Computed values

[DFT-PBEsol] Al4As3Sb in P3m1: bulk modulus = 66 GPa
[DFT-PBEsol] boron monophosphide (BP), sheet: ionization energy = 5.16 eV